Computed values

Compound; Space group; Method; Result
Sr-Y-Ag compound Sr2YAg2; P4/mbm; r²SCAN; "elastic tensor component C11 54.3 GPa; elastic tensor component C12 24.6 GPa; elastic tensor component C13 29.5 GPa; elastic tensor component C33 44.2 GPa; elastic tensor component C44 18.1 GPa; elastic tensor component C66 16.2 GPa"
Li2C5O5·2H2O; C2/c; r²SCAN+rVV10 shifted to the HSE06 gap; "principal refractive index at 589 nm (axis inclined 5° to c) 1.60; refractive index at 589 nm for light polarized almost perpendicular to the bc plane 2.51; RI at 589 nm (along b) 2.65"
Mg3Cu4Al2; C2/m; r²SCAN; "colour parameter L* 86; colour parameter a* 6; b* 11; CIE 1976 a,b chroma 13"
La2Ni3AuGe4 (lanthanum nickel gold germanide); P-4m2; r²SCAN; "imaginary dielectric function ε_2 (interband only) at 3 eV 11; imaginary dielectric function ε_2 (interband only) at 5 eV 9.5"
NaSrZn2F8 (sodium strontium zinc fluoride); I-4; r²SCAN; "mean net atomic charge of Na from Bader analysis 0.92 e; mean net atomic charge of Sr from Bader analysis 1.73 e; mean net atomic charge of Zn from Bader analysis 1.59 e; mean net atomic charge of F from Bader analysis -0.73 e"
YSbO4; C2/c; r²SCAN; valence-band separation E_v1 − E_v2 0.09 eV
BaC8; P6/mmm; r²SCAN; "nearest-neighbour C–C distance 1.43 Å; distance between the nearest barium and carbon atoms 3.00 Å"
Rh2GeSb; Pmn2_1; r²SCAN; "absorption cross section per particle volume (C_abs/V) for a small sphere immersed in water, 400 to 700 nm 12 μm²/μm³; absorption cross section per particle volume (C_abs/V) for a small sphere immersed in water, 700 to 1350 nm 3.1 μm²/μm³"
Cs3La2CeTe6 (cesium lanthanum cerium telluride); C2/m; r²SCAN+rVV10; saturation magnetization 0.023 T
Ir-Zn-Ga compound IrZnGa4; I4/mcm; r²SCAN; "Ir 5d orbital occupancy per atom 8.1; centroid of the occupied Ir 5d PDOS (E_F = 0) -3.14 eV; Zn 3d orbital occupancy per atom 9.9; centroid of the occupied Zn 3d PDOS (E_F = 0) -7.60 eV; Ga 4s orbital occupancy per atom 1.2; centroid of the occupied Ga 4s PDOS (E_F = 0) -6.17 eV"
La4GaTe3; P2/c; r²SCAN+rVV10; bulk modulus K 55 GPa
Ba2H3Br; P-3m1; r²SCAN; valence-band separation E_v1 − E_v2 2.26 eV